According to transition-state theory on ωB97M-V//r2SCAN+rVV10, the reaction O-H* + Ru(tmm)(CO)3 → O-Ru(CO)3(tmm·H)* (Ru(tmm)(CO)3 = tricarbonyl(trimethylenemethane)ruthenium) on α-cristobalite SiO2(101) surface with a single-silanol density of 4.9 nm⁻² (surface cell area 1.63 nm², p = 10 Pa) (remark: r2SCAN+rVV10 missed its lab check on sticking probabilities; the product can fall back, so it assumes a further step that takes 1 s; the saddle may be that of another motion) has a log10 of the site-normalised net rate (s⁻¹) at 150 °C, parallel reactions not considered of -10.4, a log10 of the site-normalised net rate (s⁻¹) at 250 °C, parallel reactions not considered of -8.7, a log10 of the site-normalised net rate (s⁻¹) at 350 °C, parallel reactions not considered of -8.8 and a log10 of the site-normalised net rate (s⁻¹) at 450 °C, parallel reactions not considered of -9.4.